Computed values

TiTaWRu (P4mm), neutral W monovacancy, 32-atom supercell, elemental reference states by r2SCAN+SOC (remark: doubtful: it includes the strain energy of another functional's geometry) => formation enthalpy 2.72 eV
PbO (I4/m), neutral O vacancy, 24-atom cell, Pb-rich by rev-vdW-DF2 => formation enthalpy 0.87 eV
AgCuHgGeTe4 (I-4), neutral Te-on-Ge antisite, 32-atom supercell, elemental reference states by DFT (PBEsol) => formation enthalpy 1.31 eV
Ba4GaO (Pmn21), neutral O monovacancy, 24-atom supercell, elemental reference states by HSE06 hybrid DFT (remark: doubtful: it includes the strain energy of another functional's geometry) => formation enthalpy 5.05 eV
Hf3Zr3GaBi2 (P-62m), neutral Bi vacancy, 27-atom cell, from the pure elements by r2SCAN+rVV10 => formation enthalpy 4.22 eV
ZrTaCr2O8 (Cmmm), neutral Cr monovacancy, 24-atom supercell, elemental reference states by r2SCAN meta-GGA (remark: doubtful) => formation enthalpy 8.07 eV
Pt3Pd5 (R-3m), neutral Pt vacancy, 32-atom cell, Pt-rich by r2SCAN meta-GGA => formation enthalpy 1.42 eV
Y3NiAl3Ge2 (P31m), neutral Ge-on-Al antisite, 27-atom supercell, elemental reference states by DFT (PBEsol) => formation enthalpy 0.20 eV
Heusler ErPd2In, neutral In-on-Er antisite, 32-atom supercell, elemental reference states by vdW-DF2 (remark: doubtful: it includes the strain energy of another functional's geometry) => formation enthalpy 1.15 eV
Y3CuGa2Al3 (P31m), neutral Y-on-Al antisite, 27-atom supercell, elemental reference states by PET-OMat-S (machine-learned potential) => formation enthalpy 1.64 eV
TaVPt14 (P4/mmm), neutral vanadium-on-Pt antisite (site 5 of 5), 32-atom supercell, elemental reference states by SevenNet-l3i5 (machine-learned potential) => formation enthalpy -1.34 eV
Rb2NiBr4Cl2 (I4/mmm), neutral native Rb interstitial, 36-atom supercell, elemental reference states by DFT (PBEsol) => formation enthalpy -1.93 eV
TaTi5O12 (C2/m), neutral O vacancy (site 2 of 5), 36-atom cell, from the pure elements by r2SCAN meta-GGA => formation enthalpy 6.16 eV
Mg3Cd3STe5 (P3m1), neutral native Cd interstitial, 48-atom supercell, elemental reference states by r2SCAN-L (remark: doubtful: it includes the strain energy of another functional's geometry) => formation enthalpy 1.56 eV
Co7Pd (P-6m2), neutral Co monovacancy (site 1 of 3), Co-rich environment, 24 atoms per supercell by DFT (PBEsol) => formation enthalpy 2.19 eV
RuIr5 (Cmmm), neutral Ir monovacancy (site 1 of 3), Ru-rich environment, 36 atoms per supercell by SevenNet-0 (machine-learned potential) => formation enthalpy 1.60 eV